Calculated properties

We ran HSE06 hybrid DFT on Sr2SbAs3O12 (P-31m, No. 162) and found that its cell volume per atom is 12.9 Å³/atom. We ran r2SCAN meta-GGA on Mg19TiO20 (Cmmm) and found that its cell volume per atom is 9.4 Å³/atom.